Calculated properties

r²SCAN gives monoclinic In2Ag8Mg in C2/m (remark: metallic, and in good metals electrons carry most of the heat) a bulk over shear modulus of 4.22, a longitudinal sound speed of 3.54 km/s, a transverse sound speed of 1.50 km/s, a mean sound speed of 1.70 km/s, a Debye temperature of 192 K and a minimum lattice thermal conductivity of 0.53 W/(m K).

r²SCAN predicts that orthorhombic PdCo2P in Cmcm (remark: metallic, and in good metals electrons carry most of the heat) has a bulk over shear modulus of 2.59, a longitudinal sound speed of 5.75 km/s, a transverse sound speed of 2.90 km/s, a mean sound speed of 3.25 km/s, a Debye temperature of 425 K and a minimum lattice thermal conductivity of 1.2 W/(m K).

r²SCAN gives orthorhombic Au2AgHf in Pmmn (remark: metallic, and in good metals electrons carry most of the heat) a bulk over shear modulus of 3.28, a longitudinal sound speed of 3.72 km/s, a transverse sound speed of 1.73 km/s, a mean sound speed of 1.95 km/s, a Debye temperature of 222 K and a minimum lattice thermal conductivity of 0.58 W/(m K).

r²SCAN predicts that CaYNi2In4 in Amm2 (remark: metallic, and in good metals electrons carry most of the heat) has a bulk over shear modulus of 1.91, a longitudinal sound speed of 4.31 km/s, a transverse sound speed of 2.39 km/s, a mean sound speed of 2.66 km/s, a Debye temperature of 288 K and a minimum lattice thermal conductivity of 0.67 W/(m K).

r²SCAN predicts that monoclinic NaGdS2O8 in P21/m has a bulk over shear modulus of 1.82, a longitudinal sound speed of 4.37 km/s, a transverse sound speed of 2.46 km/s, a mean sound speed of 2.74 km/s, a Debye temperature of 347 K and a minimum lattice thermal conductivity of 0.94 W/(m K).

r²SCAN gives orthorhombic Ca3O6As in Cmc21 a bulk over shear modulus of 2.09, a longitudinal sound speed of 5.98 km/s, a transverse sound speed of 3.24 km/s, a mean sound speed of 3.61 km/s, a Debye temperature of 445 K and a minimum lattice thermal conductivity of 1.2 W/(m K).

r²SCAN predicts that Zr3Co2Si4 in C2/m (remark: metallic, and in good metals electrons carry most of the heat) has a bulk over shear modulus of 1.60, a longitudinal sound speed of 7.03 km/s, a transverse sound speed of 4.10 km/s, a mean sound speed of 4.55 km/s, a Debye temperature of 545 K and a minimum lattice thermal conductivity of 1.4 W/(m K).

r²SCAN predicts that rhombohedral In4CuPd2 in R-3m (remark: metallic, and in good metals electrons carry most of the heat) has a bulk over shear modulus of 5.96, a longitudinal sound speed of 3.51 km/s, a transverse sound speed of 1.30 km/s, a mean sound speed of 1.47 km/s, a Debye temperature of 160 K and a minimum lattice thermal conductivity of 0.45 W/(m K).